DFT results

Formula; Space group; Case; Method; Remark; Volume [Å3/atom]
YPd2Ga; P6_3/mmc; P = 9 GPa; DFT-PBEsol; -; 17.0
Cu2PdZn4; I4/mmm; -; r2SCAN+SOC; -; 14.4
CsKAgSb; Ama2; -; LAK; -; 40.7
Mo3S3Se2Te; Cm; -; r2SCAN+D3(BJ); -; 20.1
Zr2AuC; P63/mmc; -; PET-OMAD-S (machine-learned potential); -; 16.5
BeMn3Se4; R3m; -; PET-OMat-S (machine-learned potential); not the ground state; 23.7
ZnPbHg2SeTe3; Pmm2; -; DFT-r2SCAN; -; 34.1
NaLuTe2; R-3m; -; AM05; -; 30.0